At the r²SCAN+rVV10 level, a freestanding (001)-oriented antipolar Pbca ZrO2 thin film with a thickness of 6 cation layers (Miller indices referred to a 10.1 × 5.3 × 5.1 Å cell, under -1.5% biaxial strain, clean surfaces) (remark: not checked against measurements) shows an in-plane stress along the cell's 5.18 Å edge (of the equally strained bulk crystal, positive if tensile) of -8.06 GPa, an in-plane stress perpendicular to the cell's 5.18 Å edge (of the equally strained bulk crystal, positive if tensile) of -6.74 GPa, an in-plane shear stress magnitude along the cell's 5.18 Å edge (of the equally strained bulk crystal) of 0.01 GPa, a surface stress along the cell's 5.18 Å edge (positive if tensile) of 2.10 N/m, a surface stress perpendicular to the cell's 5.18 Å edge (positive if tensile) of 2.15 N/m and a magnitude of the shear surface stress along the cell's 5.18 Å edge of 0.00 N/m.